Calculated properties

With r2SCAN+rVV10, we obtain for Cu3TaTe3Se (R3m, no. 160) an in-plane (ab) hole effective mass of 0.39 m_e and a hole effective mass along c of 0.76 m_e.